Computed values

When electron-impact ion-pair formation from gas-phase ZnCl(OCH2CF3) giving rearranged Zn(OCH2CF3)⁺ and Cl⁻ is calculated with ωB97M-V//ωB97X-D3(BJ) (remark: not checked against measurements), the thermochemical threshold at 0 K is 9.18 eV. We ran r²SCAN-D4//ωB97X-D3(BJ) on the gas-phase dissociative electron attachment e⁻ + PEt3 → PEt2 + C2H5⁻ (remark: not checked against measurements) and found that its thermochemical threshold at 0 K is 3.11 eV. We ran B2GP-PLYP-D3(BJ)//ωB97X-D3(BJ) on the gas-phase dissociative ionization e⁻ + ZrCpMe2 → ZrMe2⁺ + Cp + 2 e⁻ (remark: not checked against measurements) and found that its thermochemical threshold at 0 K is 10.86 eV. We ran ωB97M-V//ωB97X-D3(BJ) on H⁻ formation via the gas-phase ion-pair process CrH + e → H⁻ + Cr⁺ + e (remark: not checked against measurements) and found that its thermochemical threshold at 0 K is 8.26 eV. When dissociative electron attachment to gas-phase Ru(CO)2(PF3) forming PF3⁻ and Ru(CO)2 is calculated with PBE0-D3(BJ)//ωB97X-D3(BJ) (remark: not checked against measurements), the thermochemical threshold at 0 K is 1.85 eV. We ran ωB97M-V//ωB97X-D3(BJ) on the gas-phase dissociative ionization e⁻ + SiMe2(NH2)2 → SiMe(NH2)2⁺ + CH3 + 2 e⁻ (remark: not checked against measurements) and found that its thermochemical threshold at 0 K is 9.32 eV. We ran B2GP-PLYP-D3(BJ)//ωB97X-D3(BJ) on the gas-phase dissociative electron attachment e⁻ + AlCl2(OtBu) → AlCl2⁻ + OtBu (remark: not checked against measurements) and found that its thermochemical threshold at 0 K is 2.75 eV. We ran PBE0-D3(BJ)//ωB97X-D3(BJ) on the gas-phase dissociative electron attachment e⁻ + Cu(PMe3) → Cu⁻ + PMe3 (remark: not checked against measurements) and found that its thermochemical threshold at 0 K is -0.22 eV.